First-principles data

crystal, system, method, magnetic moment per atom [Bohr magnetons per atom]
RuFe, "thin film exposing the (110) face, thickness ≈ 8 Å, Os substituted for the outermost Ru", DFT-LDA, 1.03